Simulation summary

gaseous CoHCl2I by ωB97M-V//ωB97X-D3(BJ) (remark: spin-contaminated; a species has a lower, rearranged form) => energy of the quartet relative to the doublet 4.9 kJ/mol
gaseous Ru(OH)2F3 by PBE0-D3(BJ)//ωB97X-D3(BJ) => energy of the quartet relative to the doublet 13.6 kJ/mol
gaseous Ir(OOH)F5 by PBE0-D3(BJ)//ωB97X-D3(BJ) (remark: spin-contaminated; strong spin-orbit coupling is left out) => energy of the quartet relative to the doublet 14.1 kJ/mol